Computed values

| Crystal | Space group | Theory | Result |
|---|---|---|---|
| tetragonal CaZrTaIr2 intermetallic | I-4m2, tetragonal | DFT-r2SCAN | shortest Ir–Ir bond length 2.57 Å; Ta–Ir nearest-neighbor distance 2.63 Å; Zr–Ir nearest-neighbor distance 2.63 Å; Ca–Ir nearest-neighbor distance 3.42 Å |
| tetragonal KLi2SrH5 (potassium lithium strontium hydride) | P4/mmm, tetragonal | DFT-r2SCAN | Li–H nearest-neighbor distance 1.82 Å; Sr–H nearest-neighbor distance 2.51 Å; K–H nearest-neighbor distance 2.83 Å |
| triclinic ZrTi2Ni6 intermetallic | P-1, triclinic | DFT-r2SCAN | shortest Ni–Ni bond length 2.46 Å; Ti–Ni nearest-neighbor distance 2.46 Å; Zr–Ni nearest-neighbor distance 2.57 Å |
| tetragonal LiLaMo2O8 (lithium lanthanum molybdenum oxide) | I-4, tetragonal | DFT-r2SCAN | Mo–O nearest-neighbor distance 1.77 Å; Li–O nearest-neighbor distance 2.46 Å; La–O nearest-neighbor distance 2.47 Å |
| Na2CaNpO4 | P2/m | DFT-r2SCAN | Np–O nearest-neighbor distance 2.18 Å; Ca–O nearest-neighbor distance 2.36 Å; Na–O nearest-neighbor distance 2.43 Å |
| monoclinic BaPbBe2F8 (barium lead beryllium fluoride) | C2/m, monoclinic | DFT-r2SCAN | Be–F nearest-neighbor distance 1.55 Å; Pb–F nearest-neighbor distance 2.49 Å; Ba–F nearest-neighbor distance 2.64 Å |
| tetragonal ScMnRu2C (scandium manganese ruthenium carbide) | P4/mmm, tetragonal | DFT-r2SCAN | Mn–C nearest-neighbor distance 1.94 Å; Ru–C nearest-neighbor distance 2.06 Å; Sc–Ru nearest-neighbor distance 2.83 Å |
| orthorhombic DyPoBr | Pmmn, orthorhombic | r2SCAN+rVV10 | Dy–Br nearest-neighbor distance 2.81 Å; Dy–Po nearest-neighbor distance 3.10 Å |